First-principles data

Q³ α-cristobalite SiO$_{2}$(101) surface (4.9 SiOH nm⁻²), band of the O-H stretch of hydrogen-bonded OH bonded to Si (the lower in wavenumber of 2 such; one mode per cell) at the reacting site before the step Ta-O-H* + HfCl4 → Ta-O-HfCl3* + HCl (earlier: TaCl5 binds at O-H and loses Cl as HCl, then H2O replaces the grafted group's Cl with OH, releasing HCl (four times)), computational cell 1.6 nm² in area / rev-vdW-DF2 / mean length of the stretching bonds 1.010 Å